DFT results

VTe<sub>2</sub> (vanadium(IV) telluride) (C2/m); r²SCAN+rVV10; log-log slope of magnetic moment versus volume: 0.64; bulk modulus under hydrostatic loading: 34.6 GPa
LaIrAuSn<sub>2</sub> (P4/nmm); r²SCAN; bare Drude plasma energy: 4.56 eV; minimum unscreened ħω_p over polarizations: 3.25 eV; lowest plasmon energy: 13.51 eV; localized surface plasmon resonance quality factor −ε<sub>1</sub>/ε<sub>2</sub> at 633 nm: 0.12; solar absorptivity of the opaque material: 43 %; luminous transmittance T<sub>lum</sub> for a 10 nm thin film: 34 %